Simulation summary

- TiZrMoHfO8 (space group P2): PET-OMat-S (machine-learned potential) transverse elastic wave velocity in the polycrystal 2.751 km s⁻¹, θD from elastic constants 388.8 K